DFT results

r2SCAN molecular dynamics predicts that the recoil ejection of N from the surface of pristine Mo(110) after an uptake of 10.7 N atoms nm⁻² (kick along the outward normal to the N atom, which has 3 N-Mo bonds to the surface and lies 0.33 Å below the highest atom, 0.84 nm² cell at 0 K) (remark: this method missed its lab check on differences between elements' cohesive energies; a weaker kick sends it skimming sideways, and might free it in the end; from the kinematics of one elastic head-on hit from behind, so not a sputtering threshold) has a min. He ion impact energy for threshold recoil of 14.0 eV, a min. Ne ion impact energy for threshold recoil of 10.0 eV, a min. Ar ion impact energy for threshold recoil of 12.6 eV, a min. Kr ion impact energy for threshold recoil of 19.8 eV, a min. Xe ion impact energy for threshold recoil of 27.8 eV and a threshold incident electron energy E_th for knock-on ejection of 58.5 keV.
r2SCAN molecular dynamics gives the recoil ejection of Si from the surface of Si0.5Ge0.5(100)-(2×1), with one H on each dimer atom, then modified (H replaced by F: 6.5 per nm²) (kick along the outward normal to the Si atom and not to its ligands, which has 3 Si-F and 1 Si-Ge bonds to the surface or its ligands and lies 0.98 Å below the highest atom, 1.22 nm² cell at 0 K) (remark: not checked against measurements; may be off, as the trajectory didn't conserve energy well; it passes close to another atom; from the kinematics of one elastic head-on hit from behind, so not a sputtering threshold) a min. He ion impact energy for threshold recoil of 12.4 eV, a min. Ne ion impact energy for threshold recoil of 5.55 eV, a min. Ar ion impact energy for threshold recoil of 5.57 eV, a min. Kr ion impact energy for threshold recoil of 7.18 eV, a min. Xe ion impact energy for threshold recoil of 9.30 eV and a threshold incident electron energy E_th for knock-on ejection of 65.0 keV.